Calculated properties

(110) VTaO₄ surface (space group I4₁md), terminated by 2 O, with TaV beneath, from the bulk band edges by hybrid DFT (HSE06) → ionization potential 7.36 eV
(101) As₂SeS₂ surface (space group P2₁/c), AsSeS-terminated, with As₂S₂ beneath, from the bulk band edges by r2SCAN+rVV10 → ionization potential 5.88 eV
(112̄0) HfMgO₃ surface (space group R3c), O-terminated, with 2 O beneath, from the bulk band edges by DFT (r2SCAN) → ionization potential 7.65 eV
(001) marcasite-type RuSb₂ surface (space group Pnnm), terminated by half a layer of RuSb₂, with RuSb₂ beneath, from the bulk band edges by DFT (r2SCAN) → ionization potential 4.46 eV